Simulation summary

At the SevenNet-l3i5 (machine-learned potential) level, CsHfSb (P4/nmm) shows a formation enthalpy of -0.4 eV/atom.